First-principles data

[DFT-HSE06] Nb2MoRu4Ag (P4/mmm): density of states within about 0.4 eV of the Fermi level = 0.554 states/eV per atom
[r2SCAN+SOC] Rh2Au3Zn4 (P-3m1), neutral Rh-on-Au antisite defect (RhAu) (next to 6 Rh and 8 Zn), 36-atom supercell: density of states within about 0.4 eV of the Fermi level = 0.264 states/eV per atom